First-principles data

## BiSb₃SeTe₅, 2D sheet
r2SCAN results
calculated widest gap near the Fermi level: 0.942 eV
calculated gap between filled and empty levels: 0.942 eV

## NiB (#15), Ga_B, 1 in 16
LDA results
density of states within about 0.4 eV of the Fermi level: 0.459 states/eV per atom

## Hf₃PTe₃ (#11), (010) slab, 9.6 Å film
PBEsol results
surface energy: 1.10 J/m²

## Pd5Te2 (C2/m), (100) surface, 12.4 Å film
HSE06 results
remark: doubtful: the cells may differ in a second way, such as a distortion that only some of them made, so their differences needn't come from the stated change
work function: 4.97 eV

## Mg₂RuIn (#194), Pb_In, 1 in 8
HSE06 results
substitution energy: 0.35 eV

## Ga₄SeS₃ (#12)
HLE16 results
calculated widest gap near the Fermi level: 2.139 eV
calculated gap between filled and empty levels: 2.139 eV

## HfZrSSe₃ (#8), 2D sheet, 1 layer
PET-OMat-S+D3(BJ) (machine-learned potential) results
cleavage energy: 0.42 J/m²

## Sr₂AsCl (#166)
PET-OMat-S (machine-learned potential) results
elastic constant C44: 15.01 GPa
Poisson's ratio (Hill average): 0.236
longitudinal speed of sound in a polycrystal: 3.673 km/s
transverse speed of sound in a polycrystal: 2.159 km/s
elastic Debye temperature: 224.3 K

## Co₄NiCu₂ (#160), (11-20) slab, 4.9 Å film
WC results
density of states within about 0.2 eV of the Fermi level: 1.117 states/eV per atom
largest spin moment on one atom: 1.888 μB

## Pt₂S₃ (#166), Va_S⁰ (site 1 of 3), 30-atom cell
r2SCAN+D3(BJ) results
density of states within about 0.4 eV of the Fermi level: 0.302 states/eV per atom

## SrCaSn (F-43m), (110) surface, 8.2 Å film
WC results
remark: doubtful: the gap is so narrow that the bands may be crossed or inverted
calculated band gap: 0.07 eV

## CaIrAl4Si2 (P4/mmm), neutral Ir-on-Al antisite, 32-atom cell, from the pure elements
PBEsol results
formation energy: 0.10 eV

## ScMnGe (#129), (001) slab, 20.2 Å film
PBEsol results
density of states within about 0.2 eV of the Fermi level: 0.585 states/eV per atom
spin polarisation near the Fermi level: -27.95 %
largest spin moment on one atom: 2.141 μB

## CdSnSiO₅ (#15), Va_Si⁰, 48-atom cell
PBEsol results
net spin moment of the cell: 2 μB
largest spin moment on one atom: 0.389 μB

## Cd₄HgS₃Te₂ (#8), Va_S⁰ (site 1 of 3), 30-atom cell, from the pure elements
r2SCAN results
formation energy: 3.00 eV

## MnAgIn2S4 (I-42m)
HSE06 results
calculated band gap: 0.00 eV

## HfZr₄C₅ (#139), Zr_Hf⁰, 50-atom cell
PBEsol results
density of states within about 0.4 eV of the Fermi level: 0.144 states/eV per atom

## InAlBi₂ (#122), Ge_In, 1 in 8
MS2 results
calculated gap between filled and empty levels: 0.000 eV

## CaRuCoSi₂ (#119), (100) slab, 12.0 Å film
PBEsol results
surface energy: 2.08 J/m²

## MnCr₂O₈ (#147)
rVV10 results
bulk modulus: 29 GPa

## CsRb2MgBr5 (Immm), (100) surface, 10.5 Å film
HSE06 results
calculated smallest direct gap: 4.466 eV

## MgTi₄N₅ (#71)
SevenNet-l3i5 (machine-learned potential) results
lowest optical phonon at the zone centre (negative if imaginary): 146.0 cm⁻¹

## La₃RhIn₃Sn₂ (#189), (10-10) slab, 6.6 Å film
PBEsol results
calculated band gap: 0.00 eV

## BaCuBiTe₃ (#2)
r2SCAN results
lattice constant a: 4.461 Å
lattice constant b: 9.639 Å
lattice constant c: 9.783 Å